DFT results

* substitutional Al at a site 0.7 Å below the Ru(10-10) surface: r2SCAN+rVV10 on rescaled rev-vdW-DF2 geometries (remark: the same calculation in rev-vdW-DF2 missed its lab check on pure metals) formation energy of substitutional Al on the Ru site (referenced to the elemental solids) -1.66 eV, segregation energy relative to the equivalent site 4.6 Å below the surface (negative if this site is favored) -1.00 eV
* Ti in place of one Ir atom in the top plane of the Ir(100) surface: rev-vdW-DF2 (remark: this method missed its lab check on pure metals; the real surface reconstructs, unlike this one) formation energy of substitutional Ti on the Ir site (referenced to the elemental solids) -2.29 eV, segregation energy relative to the equivalent site 3.8 Å below the surface (negative if this site is favored) 0.11 eV
* Cu in place of one Co atom 0.1 Å below the Co/Si-terminated CoSi(100) surface: BEEF-vdW on rescaled rev-vdW-DF2 geometries (remark: the same calculation in rev-vdW-DF2 missed its lab check on pure metals; the clean slab may be magnetic) substitution energy of Cu for Co relative to solid Cu and ferromagnetic bulk Co 0.34 eV
* TaSi2(10-12) slab with one F atom substituted at the Ta site 1.2 Å below its Si-terminated surface, F relaxes off the site: r2SCAN+rVV10 on rescaled rev-vdW-DF2 geometries (remark: the same calculation in rev-vdW-DF2 missed its lab check on pure metals; metastable, as the impurity lies over 1 eV lower away from the site) F_Ta defect formation energy with chemical potentials fixed by gas-phase HF minus ½ H2 for F and the elemental solid for Ta 2.20 eV, segregation energy relative to the equivalent site 4.2 Å below the surface (negative if this site is favored) -2.32 eV
* RuAl(100) slab with one Ir atom substituted at the Ru site 1.3 Å below its Al-terminated surface: r2SCAN+rVV10 on rescaled rev-vdW-DF2 geometries (remark: the same calculation in rev-vdW-DF2 missed its lab check on pure metals) formation energy of substitutional Ir on the Ru site (referenced to the elemental solids) -0.73 eV
* substitutional C at a top-layer Si site of the Si-terminated tetragonal WSi2(112) surface, C relaxes off the site: BEEF-vdW on rescaled rev-vdW-DF2 geometries (remark: the same calculation in rev-vdW-DF2 missed its lab check on pure metals) ΔE_sub for C replacing Si, with μ(C) = E(CH4, gas) − 2 E(H2, gas) and μ(Si) = E(solid Si) per atom 2.85 eV, segregation energy relative to the equivalent site 4.4 Å below the surface (negative if this site is favored) -1.79 eV
* Al in place of one Si atom 2.7 Å below the Si-terminated IrSi(011) surface, axes b < a < c: rev-vdW-DF2 (remark: this method missed its lab check on pure metals) formation energy of substitutional Al on the Si site (referenced to the elemental solids) 0.01 eV, segregation energy relative to the equivalent site 4.5 Å below the surface (negative if this site is favored) -0.21 eV
* Br in place of one Si atom 4.5 Å below the Si-terminated hexagonal MoSi2(10-11) surface: RPBE on rescaled rev-vdW-DF2 geometries (remark: the same calculation in rev-vdW-DF2 missed its lab check on pure metals) Br_Si defect formation energy with chemical potentials fixed by gas-phase HBr minus ½ H2 for Br and the elemental solid for Si 4.86 eV
* substitutional W on one Si site 5.6 Å below the Si-terminated ZrSi2(021) surface, axes c < a < b, W relaxes off the site: RPBE on rescaled rev-vdW-DF2 geometries (remark: the same calculation in rev-vdW-DF2 missed its lab check on pure metals) formation energy of substitutional W on the Si site (referenced to the elemental solids) 2.42 eV
* single substitutional Ti impurity in the surface plane of Ta(110): BEEF-vdW on rescaled rev-vdW-DF2 geometries (remark: the same calculation in rev-vdW-DF2 missed its lab check on pure metals) formation energy of substitutional Ti on the Ta site (referenced to the elemental solids) -0.19 eV, segregation energy relative to the equivalent site 4.6 Å below the surface (negative if this site is favored) -0.36 eV
* NiSi(111) slab with one O atom substituted at the Ni site 1.7 Å below its Ni/Si-terminated surface, axes b < a < c, O relaxes off the site: BEEF-vdW on rescaled rev-vdW-DF2 geometries (remark: the same calculation in rev-vdW-DF2 missed its lab check on pure metals; metastable, as the impurity lies lower away from the site) substitutional defect formation energy E_f (μ_O from gas-phase H2O minus H2, μ_Ni from the ferromagnetic elemental solid) 1.01 eV
* single substitutional Cu impurity in the surface plane of Pd(111): RPBE on rescaled rev-vdW-DF2 geometries (remark: the same calculation in rev-vdW-DF2 missed its lab check on pure metals) formation energy of substitutional Cu on the Pd site (referenced to the elemental solids) -0.17 eV, segregation energy relative to the equivalent site 4.5 Å below the surface (negative if this site is favored) 0.11 eV